Calculated properties

Compound  Space group  Case  Theory  Remark  Result
orthorhombic rhodium silicide (RhSi)  Pnma, #62  hydrogen trapped by the rhodium vacancy, H coordination: 1 Rh + 1 Si  PBEsol on rescaled r²SCAN geometries  not checked against measurements  interstitial H–vacancy binding energy without zero-point correction (positive = attractive) 0.38 eV; vacancy trap binding energy for the hydrogen interstitial (attraction positive, r2SCAN ZPVE included) 0.34 eV
H-covered diamond(111)  -  reaction H* + H* → H2(g) (recombinative desorption) at two neighbouring top atoms (C-H and C-H), 0.88 nm² cell  r²SCAN+rVV10  not checked against measurements; a structure isn't fully relaxed  reaction energy (to the adsorbed products, before desorption) 4.06 eV; volatile by-product desorption energy 0.06 eV
Mo(110) (clean surface)  -  reaction MoO2Cl2 → MoO2Cl* + Cl* at a full inhibitor layer of (diethylamino)trimethylsilane (bound by SiMe3(NEt2) → C4H10N* + SiC3H9*; 1.3 per nm²), less one molecule per cell,, 1.54 nm² surface unit cell  optB88-vdW//r²SCAN+rVV10  not checked against measurements  reaction energy from the separated reactants to the adsorbed products -5.23 eV
Σ3 (110) twist grain boundary in CsCl-type NiAl  -  -  RPBE  not checked against measurements  separation work 2.43 J/m^2